Computed values

Al3 As2 In3 P4 (P3m1, no. 156), +2% biaxial strain in the (0001) plane | MS0 | electron effective mass: 0.11 m₀